{"formula": "Br5ClK2Re", "sg": "#107", "xc": "r²SCAN+rVV10", "in-plane (ab) hole effective mass [m_e]": 2.3, "c-axis hole mass mh,c [m_e]": 1.2}